{"compound": "In4Ga2Al2Sb3As5", "space_group": "Pm", "method": "GGA-PBE", "computed bandgap energy [eV]": 0.00}
{"compound": "ordered CuI0.5Cl0.5", "space_group": "No. 115", "method": "LDA", "remark": "doubtful: the cell and its end members may not have kept one structure", "ΔH_mix relative to CuI (F-43m) and CuCl (F-43m) [meV per atom]": 30.21}
{"compound": "NbWS2Se2", "space_group": "No. 187", "system": "neutral oxygen interstitial, 24 atoms per supercell", "method": "PBE+D3(BJ)", "maximum host-atom displacement [Å]": 0.121}
{"compound": "GaPN2O", "space_group": "No. 8", "system": "(010) slab, film thickness 13.2 Å", "method": "MACE-MPA-0 (machine-learned potential)", "surface energy per unit area [J/m^2]": 1.62}